Calculated properties

Calculations on RuPtP [F-43m] with r2SCAN yield a ρ_ph(300 K) along the best-conducting direction (r2SCAN) of 4.82 μΩ-cm, a r2SCAN electrical resistivity anisotropy ratio (max/min) of 1, an electrical resistivity due to phonon scattering at 77 K, calculated with Ziman's formula and the r2SCAN functional of 0.67 μΩ-cm, a temperature coefficient of the phonon-limited resistivity at 300 K in r2SCAN of 0.379 % per K, a Drude relaxation time at 300 K (r2SCAN) of 21.0 fs and a r2SCAN plasma frequency of 6.96 eV.
Calculations on Fe2Al [I4/mmm] with PBEsol yield a phonon-limited resistivity along the most conductive direction at 300 K of 19.85 μΩ-cm, an average phonon-limited current spin polarization of 50 %, an abs(mean current spin polarization), e–ph scattering only of 50 % and a maximum spin polarization of the phonon-limited current over all directions of 50 %.
Calculations on Na3SbS4 [I-43m] with PBEsol yield an enthalpy of formation of -0.77 eV atom⁻¹.
With r²SCAN+rVV10, we obtain for BaNiHfSe3 [Cmcm] a theoretical density of 7.48 g/cm³, an E_coh per atom of 5.17 eV atom⁻¹ and an electronic density of states at the Fermi level N(E_F) of 0.155 per eV per atom.
With PBEsol, Reuss's bound at 300 K, we obtain for GdCo4B4 [P42/nmc] a Reuss-averaged bulk modulus at 300 K (PBEsol) of 240 GPa.
With r²SCAN+rVV10, we obtain for Zn2TeSe [R3m] a static relative permittivity of 10.1.
Calculations on Zn2PCl [Pna21] (wavelength: 1550) with at 1550 nm, r²SCAN carried to HSE06's gap by Miller's rule yield a maximum phase-matched effective nonlinear coefficient at 1550 nm of 0.00 pm/V, a phase-matched figure of merit d_eff²/n³ at 1550 nm of 0.00 pm²/V², a d_powder(1550 nm) of 9.18 pm/V and a maximum SHG coefficient d for parallel pump and harmonic polarizations at 1550 nm of 18.04 pm/V.
Calculations on Zr2ZnC [P63/mmc] with PBEsol yield an enthalpy of formation of -0.54 eV atom⁻¹.